According to DFT-PBEsol, Ti3Co2PdSi3 in No. 38 has a 589 nm reflectivity of 54.51 %, an index of refraction n for 589 nm light of 3.366, an index of refraction n for 193 nm light of 1.953 and an Im(ñ) at 193 nm of 1.994. At the DFT-r2SCAN level, Nb3W4Mo in No. 123 shows a 589 nm reflectivity of 56.95 %, an index of refraction n for 193 nm light of 1.041 and an Im(ñ) at 193 nm of 3.331. According to GW (G0W0@r2SCAN), HfZr2GeO8 in No. 139 has a 589 nm reflectivity of 17.47 %, an index of refraction n for 589 nm light of 2.435, an Im(ñ) at 589 nm of 0.044, an index of refraction n for 193 nm light of 2.696 and an Im(ñ) at 193 nm of 0.637. According to DFT-r2SCAN, Ba3SrNi2As2O12 in P-4m2 (remark: doubtful: two programs disagree under PBEsol) has a 589 nm reflectivity of 43.98 %. According to DFT-PBEsol, TiWPd2Si2 in No. 11 (in the unit cell of TiWNi2Si2) has a 589 nm reflectivity of 54.31 %, an index of refraction n for 589 nm light of 3.746, an Im(ñ) at 589 nm of 3.204, an index of refraction n for 193 nm light of 2.141 and an Im(ñ) at 193 nm of 2.140. At the DFT-PBEsol level, CaYPd4Si2P2 in P4mm (+1% uniaxial strain along [110]) shows a 589 nm reflectivity of 47.34 %, an index of refraction n for 589 nm light of 2.646, an Im(ñ) at 589 nm of 2.609, an index of refraction n for 193 nm light of 1.869 and an Im(ñ) at 193 nm of 1.792. At the DFT-HSE06 level, normal spinel MgAl2O4 (-0.75% strain applied along the [111] axis) shows a 589 nm reflectivity of 5.798 %, an index of refraction n for 589 nm light of 1.634, an Im(ñ) at 589 nm of 0.000, an index of refraction n for 193 nm light of 1.784 and an Im(ñ) at 193 nm of 0.000. As measured, unstrained MgAl2O4 (cubic spinel, Fd-3m) has a refractive index of 1.72 (ceramic). According to DFT-PBEsol, LaIn2BiSe4 in No. 10 ((010) plane strained biaxially by +1.2%) has a 589 nm reflectivity of 48.24 %, an index of refraction n for 589 nm light of 4.265, an Im(ñ) at 589 nm of 2.290, an index of refraction n for 193 nm light of 0.872 and an Im(ñ) at 193 nm of 1.851. According to TM, KCrOsO6 in No. 149 has a 589 nm reflectivity of 22.46 %, an index of refraction n for 589 nm light of 2.687, an Im(ñ) at 589 nm of 0.518, an index of refraction n for 193 nm light of 1.520 and an Im(ñ) at 193 nm of 0.643. At the DFT-r2SCAN level, ordered Hg0.5Cd0.5S0.75Te0.25 in No. 8 shows a 589 nm reflectivity of 24.99 %, an index of refraction n for 589 nm light of 2.872, an Im(ñ) at 589 nm of 0.569, an index of refraction n for 193 nm light of 1.941 and an Im(ñ) at 193 nm of 1.551. At the DFT-r2SCAN level, MgGa2Te4 in No. 97 (at p = 6 GPa) shows a 589 nm reflectivity of 42.22 %, an index of refraction n for 589 nm light of 4.420, an Im(ñ) at 589 nm of 1.107, an index of refraction n for 193 nm light of 1.422 and an Im(ñ) at 193 nm of 2.586. At the DFT-r2SCAN level, ScPt2Cu in No. 123 shows a 589 nm reflectivity of 61.35 %, an index of refraction n for 589 nm light of 3.981, an Im(ñ) at 589 nm of 4.049, an index of refraction n for 193 nm light of 1.316 and an Im(ñ) at 193 nm of 2.171.